DFT results

Formula & Space group & Case & Method & Remark & Result \\
\hline
Ta$_{3}$Cr & P4/mmm & - & DFT (PBEsol) & without LO-TO splitting & highest-frequency Γ mode without LO–TO splitting 211 cm⁻¹ \\
Cs$_{2}$AuF & R$\bar{3}$m & - & r2SCAN-L & - & cell volume per atom 36 A^3/atom \\
IrTeS$_{2}$ & C2/m & - & DFT (PBEsol) & - & density of states within about 0.4 eV of the Fermi energy 0.300 states/eV per atom; highest Gamma-point phonon wavenumber of the calculated cell 387.4 cm⁻¹ \\
CsCaTlF4 & I4mm & - & GW (G0W0@PBEsol) & - & calculated E$_{gap}$ 6.9 eV \\
MgZn3Se4 & P-43m & - & DFT-LDA & without LO-TO splitting & highest-frequency Γ mode without LO–TO splitting 311 cm⁻¹ \\
Ta$_{3}$W$_{2}$Co & P4/mmm & - & RPA@r2SCAN & - & formation enthalpy -0.1 eV per atom \\
VNbO$_{5}$ & P4/nmm & - & HSE06+D3 & - & lowest ω$_{opt}$(Γ) (< 0 if imaginary) 55.72 cm⁻¹ \\
Cs$_{2}$HgGeCl$_{6}$ & Fm$\bar{3}$m & - & DFT (PBEsol) & - & elastic stiffness constant C$_{44}$ 10.77 GPa; Poisson's ratio (Voigt–Reuss–Hill average) 0.334; longitudinal wave speed c$_{L}$ in a polycrystal 3.373 km/s; transverse elastic wave velocity in the polycrystal 1.682 km/s; Debye temperature from elastic wave velocities 183.3 K \\
InMoO$_{4}$F & C2/m & at 3 GPa & HSE06 hybrid DFT & - & calculated E$_{g}$^dir 5.419 eV \\
BC8 Si & - & +0.5% (110) biaxial strain & SCC-DFTB (tight binding) & - & E(ε) − E(0) 0.530 meV/atom; mean in-plane stress (negative in compression) 0.934 GPa \\
ordered Ge$_{0.25}$Si$_{0.75}$ & I$\bar{4}$2d & -3% axial strain in the [100] direction & r2SCAN meta-GGA & - & E(ε) − E(0) 7.375 meV/atom; σ$_{uniaxial}$ (tensile > 0) -3.710 GPa \\
LiIrNiGa & Imm2 & - & r2SCAN meta-GGA & - & density of states within about 0.4 eV of the Fermi energy 0.331 states/eV per atom; highest Gamma-point phonon wavenumber of the calculated cell 475.5 cm⁻¹ \\
KZn₂InSe₄ & #23 & - & DFT (PBEsol) & doubtful & m$_{h}$* (harmonic average over directions) 0.734 m_e \\
CsH$_{2}$PO$_{3}$S & Cm & - & MACE-MPA-0 (machine-learned potential) & without LO-TO splitting & highest-frequency Γ mode without LO–TO splitting 2799 cm⁻¹ \\
TiNiAl2 & Cmcm & - & PET-OMAD-S (machine-learned potential) & without LO-TO splitting & highest-frequency Γ mode without LO–TO splitting 405 cm⁻¹ \\
YSc$_{2}$InN$_{4}$ & Pmm2 & - & DFT (PBEsol) & without LO-TO splitting & highest-frequency Γ mode without LO–TO splitting 594 cm⁻¹ \\